[DFT-PBE] orthorhombic VAgK₂S₄ (space group Fddd): mh* (harmonic average over directions) = 1.312 m₀
[DFT (LDA)] trigonal AlGaNP (space group P3m1), (112̄0) slab, slab thickness = 8.6 Å: ionization energy = 5.11 eV